First-principles data

Q: What does r2SCAN give for Na incorporated on the Cu sublattice (Na_Cu) in chalcopyrite CuBSe2 (1 in 8)?
A: The energy of substitution is -0.61 eV.

Task: estimate the HSE06+D3(BJ) result for a neutral S self-interstitial (S_i) in Pt3SeS3Te2 in No. 156 (36-atom cell).
Answer: average DOS within approximately ±0.4 eV of the Fermi level 0.226 states/eV per atom